Calculated properties

Within r2SCAN, Sr2Zn3Si (Fmmm) is found to have a resistivity–mean free path product along the worst axis of 79.4 ×10⁻¹⁶ Ω m².